According to DFT (LDA), P substituting for Se in 1T-TaSe2 in P-3m1 (under -2.25% of biaxial strain in the (0001) plane, 25% P) has a mean density of states in a window of roughly ±0.4 eV centred on EF of 0.419 states/eV per atom.

At the DFT-r2SCAN level, Zr3Ag3In2 in Pmm2 shows a mean density of states in a window of roughly ±0.4 eV centred on EF of 0.791 states/eV per atom.

According to DFT-PBE, a neutral H interstitial in TiAl4 in Immm (35-atom cell) has a mean density of states in a window of roughly ±0.4 eV centred on EF of 0.624 states/eV per atom.

At the DFT-PBEsol level, the iron cobalt silicide FeCoSi in P-3m1 (biaxially strained by -1.2% in the ordered crystal's own (0001) plane) shows a mean density of states in a window of roughly ±0.4 eV centred on EF of 0.694 states/eV per atom, an electron spin polarization in an energy window around EF of -15.60 % and a largest local magnetic moment (spin contribution) of 2.604 μB.

At the WC level, Pd4Pt2Si3 in Amm2 shows a mean density of states in a window of roughly ±0.4 eV centred on EF of 0.205 states/eV per atom.

According to DFT-r2SCAN, Se-site Sb (next to 3 W) in WTaS2Se2 in P3m1 (substituted fraction x = 1/8) has a mean density of states in a window of roughly ±0.4 eV centred on EF of 0.542 states/eV per atom.

According to DFT-PBEsol, the neutral Si vacancy (site 2 of 7) in MoW3GeSi7 in Pm (24 atoms per supercell) has a mean density of states in a window of roughly ±0.4 eV centred on EF of 0.370 states/eV per atom.

According to rev-vdW-DF2, S-site Bi (next to 3 Mo) in molybdenum zirconium sulfide MoZrS4 in P-6m2 (substituted fraction x = 1/16) has a mean density of states in a window of roughly ±0.4 eV centred on EF of 0.365 states/eV per atom.

According to optB88-vdW, the neutral H interstitial in tungsten titanium molybdenum sulfide WTiMo2S8 in P-6m2 (36 atoms per supercell) has a mean density of states in a window of roughly ±0.4 eV centred on EF of 0.300 states/eV per atom.

At the revPBE level, LiPd2Cu in Fm-3m shows a mean density of states in a window of roughly ±0.4 eV centred on EF of 0.482 states/eV per atom.

According to DFT (LDA), Si-site Ge in titanium monosilicide in Cmmm (doped with 12.5% germanium) has a mean density of states in a window of roughly ±0.4 eV centred on EF of 0.596 states/eV per atom.

At the PBE+D3(BJ) level, CsCl-type AgLi in Pm-3m shows a mean density of states in a window of roughly ±0.4 eV centred on EF of 0.285 states/eV per atom, a G_Hill of 19.26 GPa, a Hill Young's modulus EH of 51.61 GPa, a maximum phonon frequency at Γ (simulation cell) of 404.7 cm^-1 and an isotropic Poisson ratio (VRH) of 0.340.

According to revPBE, Zr-site Mo (site 2 of 2) in zirconium vanadium cobalt hydride Zr2VCoH6 in Amm2 (substituted fraction x = 1/6) has a mean density of states in a window of roughly ±0.4 eV centred on EF of 0.428 states/eV per atom, an electron spin polarization in an energy window around EF of -8.32 %, a total spin moment per cell of 1.903 μB and a largest local magnetic moment (spin contribution) of 1.146 μB.

At the DFT-PBEsol level, Zr-site Nb (next to 3 C and 3 N) in Zr2ScCN2 in P3m1 (doped with 12.5% niobium) shows a mean density of states in a window of roughly ±0.4 eV centred on EF of 0.227 states/eV per atom.

At the PBEsol+D3(BJ)-ATM+SOC level, the neutral S vacancy (next to 3 Mo) in NbMoS2Se2 in P3m1 (24 atoms per supercell) shows a mean density of states in a window of roughly ±0.4 eV centred on EF of 0.473 states/eV per atom.

According to RPBE, Zn at a substitutional site in wolfram (substituted fraction x = 1/32) has a mean density of states in a window of roughly ±0.4 eV centred on EF of 0.436 states/eV per atom.

According to rSCAN, Mg-site Cu in magnesium tin antimonide MgSnSb2 in R3m (doped with 14.3% copper) has a mean density of states in a window of roughly ±0.4 eV centred on EF of 0.233 states/eV per atom.

At the DFT-PBEsol level, Mo substituting for Fe in FeNi3B4 in Pm (1 in 4) shows a mean density of states in a window of roughly ±0.4 eV centred on EF of 0.408 states/eV per atom, an electron spin polarization in an energy window around EF of -5.08 %, a total spin moment per cell of 1.562 μB and a largest local magnetic moment (spin contribution) of 0.715 μB.

At the vdW-DF-cx level, Ti2NbN3 in I4/mmm shows a mean density of states in a window of roughly ±0.4 eV centred on EF of 0.436 states/eV per atom.

At the rev-vdW-DF2 level, B19 PtTi shows a mean density of states in a window of roughly ±0.4 eV centred on EF of 1.005 states/eV per atom.

According to r²SCAN+D3(BJ)-ATM, Ta6C5Si in C2/m has a mean density of states in a window of roughly ±0.4 eV centred on EF of 0.344 states/eV per atom.

According to DFT-PBE, Al-site Sn (next to 9 Al and 3 Mo) in intermetallic NbMoAl10 in R-3 (substituted fraction x = 1/40) has a mean density of states in a window of roughly ±0.4 eV centred on EF of 0.236 states/eV per atom.

According to DFT-PBE, Al-site Zn in nickel aluminum arsenide Ni2AlAs in Pmn21 (with 12.5% zinc and -0.8% equibiaxial strain parallel to (001) in the ordered crystal's frame) has a mean density of states in a window of roughly ±0.4 eV centred on EF of 0.373 states/eV per atom.

At the DFT-PBE level, the palladium platinum germanide Pd2Pt4Ge3 in Amm2 shows a mean density of states in a window of roughly ±0.4 eV centred on EF of 0.228 states/eV per atom.